Computed values

With ωB97M-V with measured sublimation enthalpies, we obtain for the reaction RuCp2(g) + 1/3 (CH3)3CNH2(g) → Ru(s) + 2 CpH(g) + 1/3 CH3CCH(g) + 1/3 HCN(g) (remark: this method missed its lab check) a reaction enthalpy ΔH at T = 298 K of 1.72 eV. With CCSD(T) with measured sublimation enthalpies, we obtain for the reaction Ir(EtCp)(chd)(g) + 69/2 O3(g) → Ir(s) + 13 CO2(g) + 69/2 O2(g) + 17/2 H2O(g) (chd: 1,3-cyclohexadiene) a reaction enthalpy ΔH at T = 298 K of -127.84 eV. With ωB97M-V with measured sublimation enthalpies, we obtain for the reaction Rh(MeCp)(chd)(g) + 1/2 chd(g) → Rh(s) + 5/2 C6H6(g) + 2 H2(g) (chd: 1,3-cyclohexadiene) (remark: this method missed its lab check) a reaction enthalpy ΔH at T = 298 K of -0.96 eV. With ωB97M(2) with measured sublimation enthalpies and rev-vdW-DF2's formation energy of the solid, we obtain for the reaction Ir(EtCp)(cod)(g) + Al(CH3CH(CH2)CH3)3(g) → IrAl(s) + cyclo[C(CCH2)CHCHCHCH](g) + 1/2 CH2CHCCH(g) + 6 CH3CCH(g) + 8 H2(g) (cod: 1,5-cyclooctadiene) (remark: the same calculation in ωB97M-V missed its lab check) a reaction enthalpy ΔH at T = 298 K of 17.17 eV. Calculations on the reaction Mo(PhEt)2(g) + 2 chd(g) → Mo(s) + 2 cyclo[C(CHCH2)CHCHCHCHCH](g) + 2 cyclo[CH2CH2CH2CH2CHCH](g) (PhEt: ethylbenzene, chd: 1,3-cyclohexadiene) with ωB97M-V with measured sublimation enthalpies (remark: this method missed its lab check) yield a reaction enthalpy ΔH at T = 298 K of -1.84 eV. With ωB97M(2) with measured sublimation enthalpies and rev-vdW-DF2's formation energy of the solid, we obtain for the reaction Ti(N(CH3)2)4(g) + 2 SiH2Cl2(g) → TiSi2(s) + 4 CH3NCH2(g) + 2 H2(g) + 4 HCl(g) (remark: the same calculation in ωB97M-V missed its lab check) a reaction enthalpy ΔH at T = 298 K of 6.85 eV. Calculations on the reaction 7 Al(CH3CH(CH2)CH3)3(g) + Ti(CH3)2Cp2(g) → Al3Ti(s) + 2 Al(CH3CH(CH2)CH3)2(CH3)(g) + 2 AlCp(g) + 17 CH3C(CH2)CH3(g) + 17/2 H2(g) with ωB97M-V with measured sublimation enthalpies and rev-vdW-DF2's formation energy of the solid (remark: this method missed its lab check) yield a reaction enthalpy ΔH at T = 298 K of 12.65 eV. Calculations on the reaction of MoI₄(g) with 3 SiH₃N(CH₃)₂(g) to give MoSi₂(s), SiI₄(g), 3 CH₃NCH₂(g) and 6 H₂(g) with ωB97M(2) with measured sublimation enthalpies and rev-vdW-DF2's formation energy of the solid (remark: the same calculation in ωB97M-V missed its lab check) yield a reaction enthalpy ΔH at T = 298 K of 0.23 eV. Calculations on the reaction 3 Cu(P(CH3)3)Cp(g) + 4 Al(C2H5)3(g) → Cu3Al(s) + 3 AlCp(g) + 3 P(CH3)3(g) + 12 C2H4(g) + 6 H2(g) with ωB97M(2) with measured sublimation enthalpies and rev-vdW-DF2's formation energy of the solid (remark: the same calculation in ωB97M-V missed its lab check) yield a reaction enthalpy ΔH at T = 298 K of 11.86 eV. With ωB97M(2) with measured sublimation enthalpies and rev-vdW-DF2's formation energy of the solid, we obtain for WSi₂(s) formation via WF₆(g) + 10 SiH₃Cl(g) → WSi₂(s) + 5 SiCl₂(g) + 3 SiF₂(g) + 15 H₂(g) (remark: the same calculation in ωB97M-V missed its lab check) a reaction enthalpy ΔH at T = 298 K of 4.83 eV. Calculations on the reaction 1/2 [RhCl3]2(g) + Si2H6(g) → RhSi(s) + SiHCl3(g) + 5/2 H2(g) with ωB97M-V with measured sublimation enthalpies and rev-vdW-DF2's formation energy of the solid (remark: this method missed its lab check) yield a reaction enthalpy ΔH at T = 298 K of -6.97 eV. With CCSD(T) with measured sublimation enthalpies and rev-vdW-DF2's formation energy of the solid, we obtain for the reaction Ru(chd)(CO)3(g) + SiH3CH3(g) → RuSi(s) + chd(g) + 1/6 C6H6(g) + 3 CO(g) + 5/2 H2(g) (chd: 1,3-cyclohexadiene) a reaction enthalpy ΔH at T = 298 K of 1.06 eV. With ωB97M-V with measured sublimation enthalpies and rev-vdW-DF2's formation energy of the solid, we obtain for the reaction Ti(CH3CH(CH3)O)4(g) + 1/2 [AlI3]2(g) + 7/2 H2(g) → TiAl(s) + 4 CH3CH(CH3)OH(g) + 3 HI(g) (remark: this method missed its lab check) a reaction enthalpy ΔH at T = 298 K of 6.06 eV. With CCSD(T) with measured sublimation enthalpies and rev-vdW-DF2's formation energy of the solid, we obtain for the reaction 6 Al(CH3CH(CH2)CH3)3(g) + Ru(tmm)(CO)3(g) → RuAl6(s) + 7 CH3CH(CH3)CH3(g) + 12 CH3C(CH2)CH3(g) + 3 CO(g) + H2(g) (tmm: trimethylenemethane) a reaction enthalpy ΔH at T = 298 K of 0.84 eV. With ωB97M-V with measured sublimation enthalpies and rev-vdW-DF2's formation energy of the solid, we obtain for the reaction Co(EtCp)2(g) + AlH3(N(CH3)3)(g) → CoAl(s) + 3/4 CH2CHCCH(g) + 13/2 C2H4(g) + HCN(g) (remark: this method missed its lab check) a reaction enthalpy ΔH at T = 298 K of 4.34 eV. Calculations on the reaction Ni(PF₃)₄(g) + 2/3 Si₃H₈(g) → NiSi₂(s) + 4 PF₃(g) + 8/3 H₂(g) with ωB97M-V with measured sublimation enthalpies and rev-vdW-DF2's formation energy of the solid (remark: this method missed its lab check) yield a reaction enthalpy ΔH at T = 298 K of -0.55 eV. Calculations on the reaction Nb(CH3O)5(g) + 2 SiH2Cl2(g) → NbSi2(s) + 5 HCHO(g) + 5/2 H2(g) + 4 HCl(g) with CCSD(T) with measured sublimation enthalpies and rev-vdW-DF2's formation energy of the solid yield a reaction enthalpy ΔH at T = 298 K of 8.60 eV. With ωB97M(2) with measured sublimation enthalpies and rev-vdW-DF2's formation energy of the solid, we obtain for the reaction Ta(CH3)3Cl2(g) + 6 SiH3Cl(g) → TaSi2(s) + 3 SiH2Cl2(g) + SiCl2(g) + 9/2 H2(g) + 3 CH4(g) (remark: the same calculation in ωB97M-V missed its lab check) a reaction enthalpy ΔH at T = 298 K of -2.84 eV. With ωB97M(2) with measured sublimation enthalpies and rev-vdW-DF2's formation energy of the solid, we obtain for the reaction [RuCl2(CO)3]2(g) + 13 SiH2Cl2(g) → Ru2Si3(s) + 10 SiHCl3(g) + 6 CO(g) + 8 H2(g) (remark: the same calculation in ωB97M-V missed its lab check) a reaction enthalpy ΔH at T = 298 K of -2.07 eV. Calculations on the reaction TaI5(g) + 14 AlH(CH3)2(g) → Al3Ta(s) + 15/2 Al(CH3)3(g) + 2 Al(CH3)2I(g) + 3/2 Al(CH3)I2(g) + 7 H2(g) with ωB97M(2) with measured sublimation enthalpies and rev-vdW-DF2's formation energy of the solid (remark: the same calculation in ωB97M-V missed its lab check) yield a reaction enthalpy ΔH at T = 298 K of -9.05 eV. Calculations on the reaction NiCp2(g) + SiH3CH3(g) → NiSi(s) + 2 CpH(g) + 1/2 C2H4(g) + H2(g) with CCSD(T) with measured sublimation enthalpies and rev-vdW-DF2's formation energy of the solid yield a reaction enthalpy ΔH at T = 298 K of -0.56 eV.